First-principles data

ordered Ga0.75Al0.25As0.5Sb0.5 (space group R3m) was studied in SevenNet-0 (machine-learned potential), where its lowest optical phonon at the zone centre (negative if imaginary) equals 38.20 cm⁻¹.
Within r2SCAN+D3(BJ), zinc indate (ZnIn2O4) (space group R3m) is found to have a lowest optical phonon at the zone centre (negative if imaginary) of 75.99 cm⁻¹.
Sc3AlO6 (space group P-3m1) was studied in SevenNet-l3i5 (machine-learned potential), where its lowest optical phonon at the zone centre (negative if imaginary) equals -95.49 cm⁻¹.
Ti4Cr (space group I4/m) was studied in DFT (PBEsol), where its lowest optical phonon at the zone centre (negative if imaginary) equals 64.87 cm⁻¹.